TS2 (Si–N bond cleavage, SiCN model cluster Si(OH)₃-NHSi(CH₃)₃, aqueous F⁻ etchant), 3 further explicit waters, etchant at 1 mol/L, associative path; at this point: H transfer by ωB97M-V/SMD//B3LYP-D4 -> Wiberg index of the scissile Si–N bond to the leaving group 0.53, partial charge on the central Si from IAO population analysis 1.86 e, partial charge on the leaving nitrogen from intrinsic atomic orbital analysis -1.05 e
the second intermediate in the aqueous cleavage of the Si-N bond of Si(NHSiH3)2F-NHSiH3 (a cluster model of silicon nitride) by water, 3 further explicit waters, in pure water, associative path; at this point: adduct by ωB97M-V/SMD//B3LYP-D4 -> Wiberg index of the scissile Si–N bond to the leaving group 0.43, partial charge on the central Si from IAO population analysis 1.79 e, partial charge on the leaving nitrogen from intrinsic atomic orbital analysis -0.94 e, WBI of the newly formed Si–O bond 0.66
third intermediate in the aqueous cleavage of the Si-N bond of Si(CH3)(NH2)2-NHSiH3 (a cluster model of SiCN) by acid hydrolysis with H3O⁺, 3 further explicit waters, etchant at 1 mol/L, associative path; at this point: adduct by ωB97M-V/SMD//B3LYP-D4 -> Wiberg index of the scissile Si–N bond to the leaving group 0.39, partial charge on the central Si from IAO population analysis 1.68 e, partial charge on the leaving nitrogen from intrinsic atomic orbital analysis -0.93 e, WBI of the newly formed Si–O bond 0.75
first intermediate formed when aqueous HF cleaves the Si-N bond of the silicon nitride model cluster Si(NHSiH₃)₂(NH₂)-NHSiH₃, 3 further explicit waters, etchant at 1 mol/L, associative path; at this point: adduct by ωB97M-V/SMD//B3LYP-D4 -> Wiberg index of the scissile Si–N bond to the leaving group 0.70, partial charge on the central Si from IAO population analysis 1.74 e, partial charge on the leaving nitrogen from intrinsic atomic orbital analysis -1.16 e, WBI of the newly formed Si–F bond 0.43